formula  space group  functional  electron density of states mass [m_e]  effective density of conduction states at 300 K [per cm³]  distance to the next conduction band [eV]  hole mass [m_e]  hole density of states mass [m_e]  effective density of valence states at 300 K [per cm³]
Ca3Mg2Cu2As4  P-3m1  r2SCAN  1.7  5.5e+19  0.05  0.28  0.78  1.7e+19
NaScCl4  C2/c  r2SCAN+rVV10  6.3  4e+20  0.00  2.6  3.4  1.6e+20